According to r2SCAN, double perovskite Ba2LuTaO6 has a B/G ratio of 1.62, a longitudinal sound velocity of 5.91 km s⁻¹, a v_t of 3.44 km s⁻¹, a mean acoustic wave velocity of 3.81 km s⁻¹, a Debye temperature of 463 K and a κ_min of 1.2 W/m-K.

According to r2SCAN, monoclinic Y-Mg-Au compound Y2Mg3Au2 (C2/m) (remark: metallic, and in good metals electrons carry most of the heat) has a B/G ratio of 2.18, a longitudinal sound velocity of 4.02 km s⁻¹, a v_t of 2.15 km s⁻¹, a mean acoustic wave velocity of 2.40 km s⁻¹, a Debye temperature of 252 K and a κ_min of 0.58 W/m-K.

According to r2SCAN+U, rhombohedral Co2 Ge1 O4 (R-3m) has a B/G ratio of 2.53, a longitudinal sound velocity of 7.16 km s⁻¹, a v_t of 3.64 km s⁻¹, a mean acoustic wave velocity of 4.08 km s⁻¹, a Debye temperature of 558 K and a κ_min of 1.7 W/m-K. Experimentally, Co2 Ge1 O4 (spinel, Fd-3m) has a longitudinal speed of sound of 7.08 km/s (polycrystal) and a transverse speed of sound of 3.55 km/s (polycrystal).

According to r2SCAN, Y2Sc (C2/m) (remark: metallic, and in good metals electrons carry most of the heat) has a B/G ratio of 1.54, a longitudinal sound velocity of 4.57 km s⁻¹, a v_t of 2.70 km s⁻¹, a mean acoustic wave velocity of 2.99 km s⁻¹, a Debye temperature of 285 K and a κ_min of 0.57 W/m-K.

At the r2SCAN level, rhombohedral titanium platinum carbide (Ti2PtC) (R-3m) (remark: metallic, and in good metals electrons carry most of the heat) shows a B/G ratio of 2.28, a longitudinal sound velocity of 5.89 km s⁻¹, a v_t of 3.10 km s⁻¹, a mean acoustic wave velocity of 3.46 km s⁻¹, a Debye temperature of 438 K and a κ_min of 1.2 W/m-K.

At the r2SCAN+rVV10 level, NbSe3 (P21/m) (remark: metallic, and in good metals electrons carry most of the heat) shows a B/G ratio of 1.89, a longitudinal sound velocity of 3.80 km s⁻¹, a v_t of 2.12 km s⁻¹, a mean acoustic wave velocity of 2.36 km s⁻¹, a Debye temperature of 253 K and a κ_min of 0.58 W/m-K.

According to r2SCAN, YZn11Al (C2/m) (remark: metallic, and in good metals electrons carry most of the heat) has a B/G ratio of 1.49, a longitudinal sound velocity of 5.04 km s⁻¹, a v_t of 3.00 km s⁻¹, a mean acoustic wave velocity of 3.33 km s⁻¹, a Debye temperature of 399 K and a κ_min of 1.0 W/m-K.

At the r2SCAN level, LuBiO4 (P2/c) shows a B/G ratio of 4.61, a longitudinal sound velocity of 4.41 km s⁻¹, a v_t of 1.81 km s⁻¹, a mean acoustic wave velocity of 2.05 km s⁻¹, a Debye temperature of 262 K and a κ_min of 0.82 W/m-K.

According to r2SCAN, hexagonal Hf-Nb-Ir compound Hf3Nb2Ir3 (P6_3/mcm) (remark: metallic, and in good metals electrons carry most of the heat) has a B/G ratio of 2.57, a longitudinal sound velocity of 4.57 km s⁻¹, a v_t of 2.31 km s⁻¹, a mean acoustic wave velocity of 2.59 km s⁻¹, a Debye temperature of 294 K and a κ_min of 0.74 W/m-K.

According to r2SCAN, hexagonal Ca-Cd-Sn compound CaCdSn (P-62m) (remark: metallic, and in good metals electrons carry most of the heat) has a B/G ratio of 1.52, a longitudinal sound velocity of 3.99 km s⁻¹, a v_t of 2.36 km s⁻¹, a mean acoustic wave velocity of 2.61 km s⁻¹, a Debye temperature of 261 K and a κ_min of 0.55 W/m-K.

At the r2SCAN level, orthorhombic As1 Ca2 P1 Zn1 (Cmc2_1) shows a B/G ratio of 1.54, a longitudinal sound velocity of 5.36 km s⁻¹, a v_t of 3.16 km s⁻¹, a mean acoustic wave velocity of 3.50 km s⁻¹, a Debye temperature of 367 K and a κ_min of 0.81 W/m-K.

According to r2SCAN, rhombohedral calcium palladium phosphide (Ca2Pd3P) (R-3m) (remark: metallic, and in good metals electrons carry most of the heat) has a B/G ratio of 3.04, a longitudinal sound velocity of 4.69 km s⁻¹, a v_t of 2.24 km s⁻¹, a mean acoustic wave velocity of 2.52 km s⁻¹, a Debye temperature of 287 K and a κ_min of 0.74 W/m-K.

At the r2SCAN+rVV10 level, monoclinic In4 P6 S18 (P2_1/c) shows a B/G ratio of 1.62, a longitudinal sound velocity of 3.99 km s⁻¹, a v_t of 2.32 km s⁻¹, a mean acoustic wave velocity of 2.58 km s⁻¹, a Debye temperature of 272 K and a κ_min of 0.60 W/m-K.

At the r2SCAN level, HfTaC2 (P4/mmm) (remark: metallic, and in good metals electrons carry most of the heat) shows a B/G ratio of 1.32, a longitudinal sound velocity of 6.58 km s⁻¹, a v_t of 4.04 km s⁻¹, a mean acoustic wave velocity of 4.46 km s⁻¹, a Debye temperature of 584 K and a κ_min of 1.6 W/m-K.

At the r2SCAN level, tetragonal Hf-Pd-Au compound HfPd4Au3 (P4/mmm) (remark: metallic, and in good metals electrons carry most of the heat) shows a B/G ratio of 2.91, a longitudinal sound velocity of 4.09 km s⁻¹, a v_t of 1.98 km s⁻¹, a mean acoustic wave velocity of 2.23 km s⁻¹, a Debye temperature of 262 K and a κ_min of 0.70 W/m-K.

According to r2SCAN, trigonal Cu2 Pb1 S4 Si1 (P3_221) has a B/G ratio of 2.25, a longitudinal sound velocity of 4.35 km s⁻¹, a v_t of 2.30 km s⁻¹, a mean acoustic wave velocity of 2.57 km s⁻¹, a Debye temperature of 281 K and a κ_min of 0.67 W/m-K.